First-principles data

[r2SCAN] KZn2AsH2 (space group P21/m, #11): calculated minimum direct band gap = 2.34 eV